PET-MAD-S 1.6 (machine-learned potential) gives Ta<sub>4</sub>VTiHf<sub>2</sub>Ge<sub>4</sub> (Amm2, no. 38) (remark: doubtful: the cell and its end members may not have kept one structure) an energy of mixing from HfTiTa2Ge2 and HfVTa2Ge2 in the I4mm structure of -1.573 meV/atom.